## unsaturated Ga bond with As_2O back-bonds near the interface of Al2O3 on cation-terminated In0.5Ga0.5As(001), 0.5 Å into the In0.5Ga0.5As from interface 2, the lower cation-terminated (001) face of In0.5Ga0.5As against Al2O3, total charge +1, reaction: Ga-H + H in a bond of the channel → bare Ga + H2
r2SCAN meta-GGA results
remark: one path at one site in one model; the bonds that change differ from those named; not checked against measurements
energy of the initial state relative to the neutral dangling bond alone, H2 in the gas and a hole at the valence edge of In0.5Ga0.5As: -0.67 eV
energy of the transition state relative to the neutral dangling bond alone, H2 in the gas and a hole at the valence edge of In0.5Ga0.5As: 0.18 eV
energy of the final state relative to the neutral dangling bond alone, H2 in the gas and a hole at the valence edge of In0.5Ga0.5As: -0.85 eV